Simulation summary

## TaPbS₂ [P6₃/mmc], substitutional oxygen impurity at the sulfur site, 25% O
r²SCAN results
D(E) averaged from about 0.4 eV below to about 0.4 eV above E_F: 0.301 states/eV per atom

## gallium(001) slab [Cmce], 13.4 Å film
PBEsol results
electron work function: 4.14 eV
observed: Ga (Cmce): work function = 4.25 eV

## 4H-SnS2 [P63mc], sheet, 2 layers
HSE06@PBE results
electron affinity χ: 5.05 eV
observed: SnS2 (P-3m1): electron affinity = 4.24 eV

## sanmartinite (zinc tungstate), (010) surface plane, 11.4 Å film
HSE06@PBE results
ionization potential (IP): 8.50 eV

## PdNiGeSi [Pmn2₁]
SevenNet-l3i5 (machine-learned potential) results
volume per atom: 14.4 A^3/atom

## Ru₅Ni(100) slab [Pmn2₁], 4.1 Å film
PBE results
mean distance to the closest neighbouring atom: 2.458 angstrom
extent of the slab's atomic coordinates along the surface normal: 2.550 angstrom
min. internuclear distance: 2.387 angstrom

## Pt₂Si₃(11-20) slab [P6₃/mmc], 3.9 Å film
PBE results
mean distance to the closest neighbouring atom: 2.373 angstrom
extent of the slab's atomic coordinates along the surface normal: 2.020 angstrom
min. internuclear distance: 2.365 angstrom

## ordered Mg₀.₂₅Zn₀.₇₅Se [P-43m]
PET-OMAD-S (machine-learned potential) results
formation energy from the elements: -0.80 eV/atom

## TaSi₅C₆ [P3m1], neutral silicon monovacancy (site 2 of 5), 48-atom cell, from the pure elements
r²SCAN results
formation energy: 5.75 eV

## indium(I) chloride [Cmcm]
PBEsol results
unit-cell edge length a: 4.246 angstrom
b-axis length: 11.90 angstrom
lattice parameter c: 4.367 angstrom

## LiAlS2 [P3m1], neutral Al vacancy, 36-atom cell
PBEsol results
total magnetization of the cell: 1 μB
maximum local spin moment: 0.273 μB

## CrB-type vanadium monoboride(001) slab, 7.4 Å film
PBE results
D(E) averaged from about 0.2 eV below to about 0.2 eV above E_F: 0.431 states/eV per atom

## CuZnCdScS₄ [I-4]
PBE results
remark: doubtful
m_h* (harmonic average over directions): 2.523 m0

## RuCo₂NiSi₈ [Cmmm]
PET-OMat-S (machine-learned potential) results
B_0: 159 GPa

## TaMoS4, neutral Ta vacancy in a sheet, 36-atom cell, from the pure elements
PET-MAD-S 1.6 (machine-learned potential) results
formation energy: 7.09 eV

## ordered HgS₀.₅Se₀.₅(11-20) slab [P3m1], 8.5 Å film
PET-OMAD-S (machine-learned potential) results
surface energy per unit area: 0.15 J/m2

## HfTi₂Fe(110) slab [P4/mmm], 6.3 Å film
LDA results
remark: doubtful
surface energy per unit area: 2.09 J/m2

## TaMoN [P4/nmm], substitutional tungsten impurity at the tantalum site, 25% W
PBE results
D(E) averaged from about 0.4 eV below to about 0.4 eV above E_F: 0.315 states/eV per atom

## ordered Ge₀.₅Si₀.₅O₂(100) slab [Pmn2₁], 5.6 Å film
PBEsol results
electron affinity χ: 5.15 eV

## NiSbS [P213], (001) surface, 11.7 Å film
LDA results
D(E) averaged from about 0.2 eV below to about 0.2 eV above E_F: 0.470 states/eV per atom

## ordered Al₀.₇₅Ga₀.₂₅Sb₀.₅As₀.₅ [Cmm2]
PET-OMAD-S (machine-learned potential) results
B_0: 57 GPa

## pyrite-type palladium diselenide(001) slab, 9.4 Å film
PBEsol results
surface energy per unit area: 0.35 J/m2

## ordered AlAs₀.₂₅P₀.₅Sb₀.₂₅ [Amm2]
PET-MAD-S 1.6 (machine-learned potential) results
volume per atom: 23.2 A^3/atom

## Hf2ZrAl [Pmm2]
PBE results
D(E) averaged from about 0.4 eV below to about 0.4 eV above E_F: 0.940 states/eV per atom